DFT results

cubic CsSnCl3 (space group Pm-3m) was studied in r2SCAN, where its shear modulus equals 11 GPa and its Young's modulus equals 29 GPa.

Within r2SCAN+rVV10, BiAsS4 (space group P21) is found to have a shear modulus of 10 GPa and a Young's modulus of 27 GPa.